DFT results

Task: estimate the ωB97X-D3(BJ) result for gaseous GaMe(nPr)⁺ (singlet, cation of: methyl(propyl)gallium).
Answer: minimum Ga–C distance between central atom and ligand 1.910 angstrom, max. central atom-ligand distance d(Ga-C) 1.925 angstrom and C-Ga-C bond angle 180 deg

Task: estimate the ωB97X-D3(BJ) result for gaseous GaCpCl2⁻ (doublet, rearranged, anion of: dichloro(cyclopentadienyl)gallium).
Answer: shortest gallium–carbon distance 2.109 angstrom and shortest gallium–chlorine distance 2.275 angstrom

Task: estimate the ωB97X-D3(BJ) result for gaseous GaMe3(NH3)⁺ (doublet, cation of: amminetrimethylgallium).
Answer: minimum Ga–C distance between central atom and ligand 1.942 angstrom, max. central atom-ligand distance d(Ga-C) 2.403 angstrom, Ga–N distance 2.109 angstrom, minimum C-Ga-C angle 98 deg, θ_max(C–Ga–C) 143 deg and smallest C–Ga–N valence angle 97 deg

Q: What does PBE0-D3(BJ) give for gaseous [GaEt3]2?
A: The shortest Ga-C bond length (center to ligand) is 1.974 angstrom, the longest Ga–C coordination distance at the Ga center is 2.037 angstrom, the partial charge on the central Ga from IAO population analysis is 0.78 e, the Q_Bader of the central Ga is 1.28 e and the central atom–central atom distance is 2.804 angstrom.

Q: What does ωB97X-D3(BJ) give for gaseous GaMe3(OMe2)⁺ (doublet, cation of: (dimethyl ether)trimethylgallium)?
A: The minimum Ga–C distance between central atom and ligand is 1.941 angstrom, the max. central atom-ligand distance d(Ga-C) is 2.407 angstrom, the Ga–O distance is 2.020 angstrom, the minimum C-Ga-C angle is 99 deg, the θ_max(C–Ga–C) is 142 deg and the smallest C–Ga–O valence angle is 94 deg.

Q: What does ωB97X-D3(BJ) give for gaseous GaMe2(OH)⁻ (doublet, anion of: hydroxodimethylgallium) (remark: the ion is at best metastable)?
A: The minimum Ga–C distance between central atom and ligand is 2.023 angstrom, the max. central atom-ligand distance d(Ga-C) is 2.037 angstrom, the Ga–O distance is 1.891 angstrom, the C-Ga-C bond angle is 113 deg, the smallest C–Ga–O valence angle is 106 deg and the θ_max(C–Ga–O) is 109 deg.

Task: estimate the ωB97X-D3(BJ) result for gaseous Ga(C5Me5)Me⁻ (singlet, rearranged, anion of: methyl(pentamethylcyclopentadienyl)gallium).
Answer: shortest gallium–carbon distance 2.114 angstrom

Task: estimate the ωB97X-D3(BJ) result for gaseous Ga(allyl)Me2⁺ (doublet, cation of: (allyl)dimethylgallium).
Answer: minimum Ga–C distance between central atom and ligand 1.925 angstrom, max. central atom-ligand distance d(Ga-C) 2.635 angstrom, C-Ga-C bond angle 151 deg, smallest C-Ga-allyl angle 103 degrees and largest C-Ga-allyl angle 106 degrees